Calculated properties

MnTi2O4 spinel; PBEsol; volume: 10.8 Å3/atom